First-principles data

Q: What does ωB97M-V//ωB97X-D3(BJ) give for the gas-phase dissociative electron attachment e⁻ + W(CO)5(SMe2) → W(CO)4(SMe2)⁻ + CO (remark: not checked against measurements)?
A: The thermochemical reaction threshold ΔE(0 K) is 0.39 eV.

Q: What does r²SCAN-D4//ωB97X-D3(BJ) give for the gas-phase DEA channel Cr(CO)₅(N₂) + e⁻ → Cr(CO)₄(N₂)⁻ + CO (remark: not checked against measurements; the double hybrid and the other functionals disagree)?
A: The thermochemical reaction threshold ΔE(0 K) is -0.46 eV.

Task: estimate the CCSD(T)//ωB97X-D3(BJ) result for the gas-phase ion-pair formation e⁻ + CuCp(OH2) → Cu(OH2)⁺ + Cp⁻ + e⁻ (remark: not checked against measurements).
Answer: thermochemical reaction threshold ΔE(0 K) 7.71 eV

Task: estimate the CCSD(T)//ωB97X-D3(BJ) result for the gas-phase dissociative ionization e⁻ + SnMe3Et → SnMe2Et⁺ + CH3 + 2 e⁻ (remark: not checked against measurements).
Answer: thermochemical reaction threshold ΔE(0 K) 9.29 eV

Q: What does CCSD(T)//ωB97X-D3(BJ) give for the gas-phase dissociative electron attachment e⁻ + SePhCl → SeCl⁻ + Ph (remark: not checked against measurements)?
A: The thermochemical reaction threshold ΔE(0 K) is 0.70 eV.

Q: What does PBE0-D3(BJ)//ωB97X-D3(BJ) give for electron-impact dissociative ionization of gaseous AsCl₂(hmds) to neutral AsCl₂ and a rearranged hmds⁺ cation, with 2 electrons leaving (hmds: bis(trimethylsilyl)amido) (remark: not checked against measurements)?
A: The thermochemical reaction threshold ΔE(0 K) is 8.74 eV.

Task: estimate the ωB97M-V//ωB97X-D3(BJ) result for the gas-phase dissociative electron attachment e⁻ + SbMe2(NHtBu) → SbMe2⁻ + NHtBu (remark: not checked against measurements).
Answer: thermochemical reaction threshold ΔE(0 K) 1.71 eV

Task: estimate the r²SCAN-D4//ωB97X-D3(BJ) result for the gas-phase dissociative ionization e⁻ + As(NH2)(OtBu)2 → As(OtBu)2⁺ + NH2 + 2 e⁻ (remark: not checked against measurements).
Answer: thermochemical reaction threshold ΔE(0 K) 9.24 eV